Computed values

B20 CoSi (P213), -3% uniaxial strain along [001]
functional: B3LYP
remark: doubtful: the step to a band edge, which was taken from another method's bands, may not hold here
calculated lowest direct bandgap: 0.651 eV